Simulation summary

HfSiO4 in non-crystalline form, reaction Hf-O + H2S → Hf-SH + H-O of one molecule with one Hf-O bond, at one 2.06 Å bond picked as typical, with the attacked Hf bonded to 6 O, and the leaving O to 3 Hf at angles of 111° and 115° to the bond by PBE0-D3(BJ) on r2SCAN+rVV10 geometries (remark: a learned potential made the glass; the attacked bond doesn't fully break) → calculated zone-centre energy gap of the cell at the reaction's saddle point 5.42 eV, calculated zone-centre energy gap of the cell at the product geometry 5.31 eV
gaseous SnH3(NiPr2), name: (diisopropylamido)trihydridotin by G0W0@ωB97X-D3(BJ)//ωB97X-D3(BJ) (remark: not checked against measurements) → electron binding energy of occupied level 20, numbered downward from the highest with degenerate levels taken together 24.9 eV, electron binding energy of occupied level 21, numbered downward from the highest with degenerate levels taken together 27.3 eV
SiH4* + F* → SiH3* + HF* on Ru(0001) predosed to 11.8 F per nm², 1.02 nm² cell by harmonic transition-state theory on optB88-vdW//rev-vdW-DF2 (remark: the same calculation in rev-vdW-DF2 missed its lab check on clean surfaces' barriers; an adsorbed state may be short-lived; the barrier may be too high, as the path starts above the reactants' lowest state; only an estimate, as no saddle converged) → log10 of the backward rate constant in site⁻¹ s⁻¹ at 300 °C and unit coverages -8.9
interstitial H in the subsurface of Si/Ti-terminated Ti5Si3(0001), the most weakly bound atom of an adsorbed layer of 10.4 H atoms/nm² (5 per cell), with the others left on the surface, most stable site 2.15 to 4.3 Å deep by BEEF-vdW on rescaled rev-vdW-DF2 geometries (remark: the same calculation in rev-vdW-DF2 missed its lab check on pure metals) → E − E(H on surface) -0.40 eV